Computed values

compound; space group; system; theory; remark; substitution energy E_sub [eV]
tetragonal Se1 Ta2; P4/nmm; titanium-for-tantalum substitution (8-fold site), 1 in 16; vdW-DF-C09; doubtful: it includes the strain energy of another functional's geometry; -1.24